shorted PbTiO3-based FeCAP (P4mm phase, (001) orientation) with Rh(001) electrodes, 16 cation planes thick, ending in TiO2 below and PbO above, fcc Rh strained to fit the film, abrupt single-domain model, polarized toward the top interface / TASK on r2SCAN+rVV10 geometries (remark: not checked against measurements) / E_z in the film (+z along the out-of-plane polarization): -0.2 MV/cm
In-Ga-Zn oxide (amorphous, 3:2:1 metal atomic ratio), O atom (bonded to 1 In, 1 Ga and 1 Zn at 1.91 to 2.22 Å), undefected host, quenched structure no. 6 / r2SCAN (remark: such values missed their lab check; a learned potential made the glass) / ¹⁷O quadrupolar coupling constant C_Q: 3.99 MHz / asymmetry η_Q of the quadrupole coupling tensor: 0.42
α-aluminium oxide in R-3c, no. 167, Ge at the Al position adjacent to Zr at the Al position, charge -1, spin 1/2, about C3 symmetry, nucleus: Al with 6 O at 1.79 to 1.99 Å, 2.99 Å from the atom with the most spin, mean of 3 alike / PBEsol on HSE06 geometries / quadrupole coupling constant C_Q(²⁷Al): -4.48 MHz / integrated spin magnetization in the atom's Voronoi volume: 0.002 electrons
gas-phase formation of Rh(C2H5)3 and Zn(C2H5)Cl from Rh(C2H5)2Cl and Zn(C2H5)2 via ligand exchange / PBE0-D3(BJ)//ωB97X-D3(BJ) (remark: not checked against measurements) / ΔH_r(T = 298 K): -55.5 kJ/mol
organosilicate glass (SiCOH) with one methyl group to three Si (modelled as Si30C10O55H30), reaction Si-CH3 + CH3OH → Si-OCH3 + CH4 of one molecule with one Si-CH3 bond, at one 1.84 Å bond picked for a low transition state, with the attacked Si bonded to 3 O and 1 C, and the leaving C to 3 H and 1 Si at angles of 110°, 111° and 112° to the bond / PBE0-D3(BJ) on r2SCAN+rVV10 geometries (remark: the glass is a bond-switching model) / theoretical band gap at Γ of the host cell before the molecule is added: 8.00 eV / theoretical zone-centre energy gap of the cell before the neighbouring molecule reacts: 6.99 eV / theoretical Γ-point band gap of the cell at the transition state: 6.87 eV / theoretical supercell band gap at Γ in the product state: 7.70 eV
monoclinic HfO2 in P21/c, Si on Hf's site next to Si on Hf's site, net spin 1 μB at charge -1 and 0 μB at charge -2 / HSE06 (remark: one charge is never the lowest (negative U); such energies were too low in their lab check) / vertical absorption energy for exciting an electron from the defect at charge -2 to the conduction band: 2.29 eV
a-SiO2 with 1.4 free OH/nm², reaction Si(hfac)4* + 4 H* (on O) → Si vacancy holding 4 H + Si(hfac)4(g) at a top Si atom (originally bonded to 4 O), in-plane supercell area: 1.45 nm2 / rev-vdW-DF2//r2SCAN+rVV10 (remark: not checked against measurements; a state may be metastable; another Si also takes a fifth neighbour, which the equation doesn't show; crowded by its periodic images; one patch of a glass that a learned potential made; the site is in a strained three-membered ring; the surface is metastable, as it has a lower form) / E_des of the etch product: 1.35 eV
intermediate in the gas-phase ligand metathesis Zr(C2H5)Cl3 + Zn(C2H5)2 → Zr(C2H5)2Cl2 + Zn(C2H5)Cl, singlet, containing both reactant and product bonds, off the reaction pathway / ωB97X-D3(BJ) / d(Zr–Cl) for the bond broken by the reaction: 2.54 Å / bond order (Mayer) of the Zr–Cl bond broken on going from reactants to products: 0.70 / d(Zn–C) for the bond broken by the reaction: 2.29 Å / bond order (Mayer) of the Zn–C bond broken on going from reactants to products: 0.37 / d(Zr–C) for the bond formed by the reaction: 2.29 Å / bond order (Mayer) of the Zr–C bond formed on going from reactants to products: 0.66
β-Si3N4(0001) with 6.0 NH2/nm² and 6.0 NH/nm², band of the rock of NH2 bonded to Si (3 modes per cell) at the reacting site before the step N-H* + Ru(EtCp)(dmpd) → N-Ru(EtCp)* + Hdmpd (dmpd = 2,4-dimethylpentadienyl), slab model with a cell area of 1.5 nm² / PBEsol (remark: not checked against measurements; rough, from few k-points) / IR intensity per cell summed over both in-plane directions: 380 km/mol
La2O3(0001) (hexagonal, hydroxylated, 10.0 OH/nm²), band of the O-H stretch of weakly hydrogen-bonded OH bonded to three La (the lower in wavenumber of 2 such; one mode per cell) at the reacting site after the step O-H* + HfCl4 → O-HfCl3* + HCl, slab model with a cell area of 1.2 nm² / rev-vdW-DF2 (remark: such values missed their lab check in r2SCAN+rVV10; one of several forms of this termination; the product may have lower forms) / harmonic wavenumber: 3537 cm-1
amorphous HfAl2O5, one Ar atom / rev-vdW-DF2 on r2SCAN+rVV10 geometries (remark: not checked against measurements; a learned potential made the glass; in some cells the top is approximate, as no saddle converged, or one of the path's saddles is unconfirmed, so the barrier may be too low, or a lower path may be missing) / energy barrier for permeation from the gas phase to the highest saddle point on the most favourable path through the glass, median across 5 simulation cells: 5.33 eV
diamond cubic elemental silicon in Fd-3m, no. 227, substitutional In dopant adjacent to a substitutional Te dopant, charge 0, spin 1/2, about C3v symmetry, nucleus: Si with 4 Si at 2.35 to 2.36 Å, 5.77 Å from the atom with the most spin, mean of 6 alike / r2SCAN on HSE06 geometries (remark: the cell is far too small for this state; the isotropic part lacks core polarization) / ²⁹Si isotropic hf coupling (A_xx + A_yy + A_zz)/3: -21.2 MHz / anisotropic HF interaction constant b for ²⁹Si (defined by A∥ = a + 2b): -0.39 MHz
wurtzite gallium(III) nitride, Nb at the Ga position, ground-state configuration in each charge state / HSEsol (remark: not checked against measurements) / lowest eigenvalue of the elastic dipole tensor in charge state 0 (positive for lattice expansion): 4.3 eV / middle principal value of the elastic dipole tensor P_ij at q = 0 (positive = expands the crystal): 10.6 eV / largest eigenvalue of the defect force-dipole tensor at charge 0 (positive when the defect expands the lattice): 10.6 eV
In-Ga-O in the amorphous phase (In:Ga at. ratio 2:1), O atom (neighbours In at 2.06 Å (which has 5 O), In at 2.11 Å (5 O), In at 2.15 Å (5 O)), melt-quench model no. 6, without defects, 1 eV smearing, energy calibration from the experimental ZnO peak position / r2SCAN with a full core hole (remark: not checked against measurements; a learned potential made the glass) / O K-edge XAS peak cross-section (1st of 2 peaks): 1.07 Mb / O K-edge XAS peak cross-section (peak 2 of 2): 0.61 Mb
WS2 (6 layers) in stacking configuration AbA→BcB→CaC→AbA→CaC→AbA, site order: bottom to top, uppercase = anion / optB86b-vdW (remark: not checked against measurements) / VBM relative to the vacuum level above: -5.353 eV / CB edge position vs. top vacuum level: -4.295 eV
a-InGaZnO4 model prepared by cooling at 3 K/ps, O atom (neighbours Ga at 1.93 Å (which has 5 O), Ga at 1.99 Å (5 O), In at 2.26 Å (6 O), In at 2.27 Å (6 O); 1.67 Å from the defect) at an O vacancy (charge +2; the missing O was bonded to 3 Ga; nearest metals Ga at 1.6 Å, Ga at 2.1 Å, Ga at 2.7 Å, Ga at 2.7 Å and In at 3.2 Å), 1 eV broadening applied, energy calibrant: measured ZnO peak / LAK with a full core hole on r2SCAN geometries (remark: such values missed their lab check; a learned potential made the glass; includes a lasting rearrangement of the glass) / O K-edge absorption onset at a cross section of 0.25 Mb: 532.10 eV / centre of gravity of the oxygen K-edge X-ray absorption spectrum over 528–548 eV: 538.89 eV / X-ray absorption peak energy E_p (O K edge, 1st of 2 peaks): 533.8 eV / O K-edge XAS peak position (peak 2 of 2): 540.9 eV
Mn in place of Al at the NiAl(110) / TaN(0001) (WC-type, Ta-terminated) coincidence interface, substitution at the most open Al site, coverage one solute per 1.51 nm², 13 and 20 surface cells matched, relative rotation 16.1°, TaN strained 1.5% and -0.6% / r2SCAN (remark: not checked against measurements; an idealized interface, with no sites tried inside the TaN) / energy change on moving the solute from a substitutional site in bulk NiAl to the segregation site: -0.03 eV
a-Al2O3 on a-InGaZn4O7, Zn atom (bonded to 3 O at 1.89 to 1.96 Å; 2.5 Å from the defect's centre; 3.1 Å into the amorphous InGaZn4O7 from the interface) at an O vacancy (charge +2; 2.2 Å into the amorphous InGaZn4O7 from the interface) in a stack / PBEsol ΔSCF on HSE06 geometries (remark: atoms' shifts narrowly missed their lab check; one small model of the interface) / Zn 2p binding energy shift relative to the average inside the defect-free amorphous InGaZn4O7: 1.60 eV / Zn 2p initial-state shift with respect to the average binding energy in the interior of the amorphous InGaZn4O7 without the defect: 1.67 eV / core-hole screening part of the zinc 2p XPS peak shift from the mean position inside the defect-free amorphous InGaZn4O7 layer: -0.07 eV
ordered Hf0.5Zr0.5O2 in Pc, no. 7, Mg at the Hf position adjacent to an O-site vacancy, chemically ordered alloy, most stable configuration at every charge state / r2SCAN (remark: not checked against measurements) / charge-state transition level (0/-) referenced to the VBM: 3.61 eV / pressure coefficient of ε(0/-1) − E_V: 1 meV/GPa / d[E_C − ε(0/-1)]/dP: 12 meV/GPa
bare Pt(111), Ta atom (in Cl4Ta; bonded to 4 Cl, and to 3 Pt of the surface) of the adsorbed product of the step TaCl5 → TaCl4* + Cl*, coverage 0.94 per nm² / r2SCAN on r2SCAN+rVV10 geometries (remark: the program warned about the relaxation's electronic state; the product may have lower forms) / ground-state partial charge on Ta from Bader analysis: 2.23 e / Q_Bader of Ta (final state, incl. core-hole charge): 1.78 e / Bader electrons gained by the adsorbate upon core-hole creation (overestimates the charge transfer): 1.17
In-P scission by HOAc (aqueous, InP modeled as the cluster In(OH)2(H2O)-PH2), 3 additional explicit water molecules, 1 M etchant, pathway in which the metal first binds the incoming group / ωB97M-V/SMD//B3LYP-D4 (remark: this method missed its lab check; the metal has fewer neighbors than in many solids, so may react far more easily than its film; the metal may hold too few waters; ωB97M-V's barriers on metals are below measured ones) / gas-phase ΔE_el part of the activation Gibbs energy at 25 °C: 127.4 kJ/mol / continuum solvation correction ΔΔG_solv to the free-energy barrier at 25 °C: -16.3 kJ/mol / thermal enthalpy correction to ΔG‡ (excluding ZPE) at 25 °C: -1.4 kJ/mol
gas-phase insertion MoHCp(CO)3 + SiF2 → Mo(SiHF2)Cp(CO)3 / PBE0-D3(BJ)//ωB97X-D3(BJ) (remark: the same calculation in ωB97M-V missed its lab check on activation energies; part of the path wasn't followed, so the barrier may be higher) / Δ‡H at 298 K referenced to the separated reactants (singlet reaction path): 78.6 kJ/mol
Bi_5 on Ru(0001) with every fcc hollow filled by H, lowest-energy geometry found, no chemical reaction with the support / PBEsol (remark: the same calculation in r2SCAN+rVV10 missed its lab check; includes the adatoms' reaction with the surface's H; a larger cell may hold a lower, longer shape) / −E_form per atom of the adsorbed cluster, relative to isolated adatoms (positive = stable): -0.31 eV / reaction energy for cluster(N) → cluster(N−1) + isolated adatom, all adsorbed: -1.00 eV
In-Zn-O in the amorphous phase (In:Zn at. ratio 1:3), O atom (bonded to 1 In and 3 Zn; 2.67 Å from the defect) at an O vacancy holding one H (charge -1; as H on metal; the missing O was bonded to 1 In and 3 Zn; nearest metals Zn at 1.9 Å, Zn at 2.0 Å, Zn at 2.1 Å, In at 2.2 Å and Zn at 3.1 Å) / HSE06 on r2SCAN geometries (remark: such values missed their lab check; a learned potential made the glass; it may ionize in a larger cell; metals trap two of the electrons, and in HSE06 such forms are almost never as stable as charge +1) / ¹⁷O quadrupolar coupling constant C_Q: 3.21 MHz